Simulation summary

* the gas-phase dissociation IrCp(cod)⁺ → IrCp⁺ + cod, cod: 1,5-cyclooctadiene: ωB97M-V//ωB97X-D3(BJ) (remark: not checked against measurements) reaction energy for dissociation at 0 K 4.85 eV
* CH3CH⁺ (rearranged) + H dissociation channel of gas-phase C2H5⁺, parent molecule: ethyl radical: ωB97M-V//ωB97X-D3(BJ) (remark: not checked against measurements) reaction energy for dissociation at 0 K 3.77 eV
* the gas-phase dissociation PF5⁻ → PF4 + F⁻: ωB97M-V//ωB97X-D3(BJ) (remark: not checked against measurements) reaction energy for dissociation at 0 K 3.16 eV
* NCO elimination from gaseous HfCl3(NCO)⁺ yielding HfCl3⁺: ωB97M-V//ωB97X-D3(BJ) (remark: not checked against measurements) reaction energy for dissociation at 0 K 2.13 eV
* gas-phase dissociation Ru(EtCp)Me(CO)⁺ → Ru(EtCp)(CO)⁺ + CH3: ωB97M-V//ωB97X-D3(BJ) (remark: not checked against measurements) reaction energy for dissociation at 0 K 1.67 eV
* the gas-phase dissociation Fe(CO)(NO)⁻ → Fe(CO) + NO⁻: ωB97M-V//ωB97X-D3(BJ) (remark: not checked against measurements; the double hybrid and the other functionals disagree; spin-contaminated; a ground state's spin is unsure) reaction energy for dissociation at 0 K 3.41 eV
* gas-phase dissociation As(OEt)3⁺ → As(OEt)2⁺ + OEt: ωB97M-V//ωB97X-D3(BJ) (remark: not checked against measurements; a structure keeps a stray imaginary mode) reaction energy for dissociation at 0 K 1.26 eV
* fragmentation pathway [CH2CN]⁺ → CH2C + [N]⁺ (gas phase), parent molecule: cyanomethyl radical: ωB97M-V//ωB97X-D3(BJ) (remark: not checked against measurements) reaction energy for dissociation at 0 K 10.69 eV